First-principles data

Al<sub>2</sub>In<sub>2</sub>N<sub>3</sub>P in Cm, monoclinic, substitutional C on the N site (CN) (next to 2 Al), 1/12 substitution by DFT-PBE → calculated gap between filled and empty levels 0.000 eV
ordered HfSnS<sub>1.5</sub>Se<sub>2.5</sub> in Pm, monoclinic, neutral missing S atom (VS) (site 2 of 3), 24-atom host supercell by DFT-PBE → calculated gap between filled and empty levels 0.000 eV
ordered TlGaSe<sub>1.5</sub>Te<sub>0.5</sub> in P3m1, trigonal, substitutional Hg on the Tl site (HgTl) (next to 3 Se and 1 Tl), 1/8 substitution by PBE+D3+U → calculated gap between filled and empty levels 0.000 eV
ordered Cd<sub>0.5</sub>Hg<sub>0.5</sub>S<sub>0.5</sub>Se<sub>0.5</sub> in R3m, rhombohedral, neutral Cd-on-Hg antisite (CdHg), 28-atom host supercell by DFT-PBE → calculated gap between filled and empty levels 0.000 eV
GeLiO<sub>5</sub>Ta in C2/c, monoclinic, substitutional Co on the Li site (CoLi), 1/4 substitution by PBE+U → calculated gap between filled and empty levels 0.937 eV
ordered Ge<sub>0.5</sub>Si<sub>0.5</sub>O<sub>2</sub> in C222<sub>1</sub>, orthorhombic, substitutional F on the O site (FO) (site 2 of 2), 1/16 substitution by HSE06@PBE → calculated gap between filled and empty levels 2.159 eV, net spin moment of the cell 1 μB, largest spin moment on one atom 0.233 μB
ordered W<sub>0.5</sub>Mo<sub>0.5</sub>S<sub>2</sub> in R3m, rhombohedral, neutral missing W atom (VW), 24-atom host supercell by rev-vdW-DF2 → calculated gap between filled and empty levels 0.000 eV
HgZnTe2 in P3m1, Cl substituting for Te (next to 1 Hg and 3 Zn), 1 in 18 by DFT-PBEsol → calculated gap between filled and empty levels 0.000 eV
1T-HfSe2 in P-3m1, Ti substituting for Hf, 1 in 9 by PBE+D3(BJ) → calculated gap between filled and empty levels 0.133 eV
magnesium zinc oxide (MgZn<sub>2</sub>O<sub>3</sub>) in R3, rhombohedral, substitutional Cu on the Zn site (CuZn) (site 2 of 2), 1/8 substitution by HSEsol → calculated gap between filled and empty levels 2.787 eV, net spin moment of the cell 1 μB, largest spin moment on one atom 0.776 μB
ZrCoBi in F-43m, neutral Bi-on-Co antisite, 24-atom cell by DFT-r2SCAN → calculated gap between filled and empty levels 0.000 eV
ordered W<sub>0.5</sub>Mo<sub>0.5</sub>S<sub>1.75</sub>Te<sub>0.25</sub> in Cm, monoclinic, neutral native Mo interstitial (Mo<sub>i</sub>), 24-atom host supercell by DFT-PBE (remark: doubtful: the cells may differ in a second way, such as a distortion that only some of them made, so their differences needn't come from the stated change) → calculated gap between filled and empty levels 0.000 eV
ordered InSb<sub>0.5</sub>As<sub>0.25</sub>P<sub>0.25</sub> in P-42m, tetragonal, neutral P-on-Sb antisite (PSb), 32-atom host supercell by DFT-PBE → calculated gap between filled and empty levels 0.000 eV
SSeTi, nanosheet by GFN1-xTB (tight binding) → calculated gap between filled and empty levels 0.078 eV
Ge2BiSbTe5 in Cm by DFT-PBEsol → calculated gap between filled and empty levels 0.063 eV
ordered In<sub>0.25</sub>Ga<sub>0.75</sub>S in P3m1, trigonal, substitutional Cl on the S site (ClS) (site 1 of 4), with 2.78% chlorine by HSEsol (remark: doubtful: the step to a band edge, which was taken from another method's bands, may not hold here) → calculated gap between filled and empty levels 0.000 eV
titanium sulfide (TiS<sub>2</sub>) in I4<sub>1</sub>/amd, tetragonal by revPBE → calculated gap between filled and empty levels 0.000 eV
scandium indium aluminum nitride (ScInAlN<sub>3</sub>) in P3m1, trigonal, substitutional Sn on the In site (SnIn), 1/4 substitution by DFT (LDA) → calculated gap between filled and empty levels 0.000 eV
hafnium zirconium tin sulfide (Hf<sub>2</sub>Zr<sub>2</sub>SnS<sub>10</sub>) in P-3m1, trigonal, neutral Zr-on-Hf antisite (ZrHf), 45-atom host supercell by HSE06@PBE → calculated gap between filled and empty levels 1.692 eV
ordered In<sub>0.75</sub>Ga<sub>0.25</sub>Te in P3m1, trigonal, neutral missing In atom (VIn) (site 1 of 3), 32-atom host supercell by PBE+D3(BJ) → calculated gap between filled and empty levels 0.000 eV, calculated widest gap near the Fermi level 0.203 eV
chromium oxide (CrO<sub>3</sub>) in Ama2, orthorhombic, substitutional N on the O site (NO) (site 2 of 3), with 4.17% nitrogen by LDA+U → calculated gap between filled and empty levels 0.830 eV
Sn5Si in P-3m1, neutral Si-on-Sn antisite (site 2 of 5), 36-atom cell by DFT (LDA) → calculated gap between filled and empty levels 0.000 eV
zinc-blende HgTe, substitutional Sb on the Te site (SbTe), with 25% antimony by DFT (LDA) → calculated gap between filled and empty levels 0.000 eV
Cu2ZnSnS4 in I-42m, As substituting for S, 1 in 16 by DFT-r2SCAN → calculated gap between filled and empty levels 0.000 eV